First-principles data

r2SCAN+D3(BJ)-ATM run on InBiO4 (space group Cmmm), (010) surface, 10.6 Å film finished: CBM depth below vacuum = 7.16 eV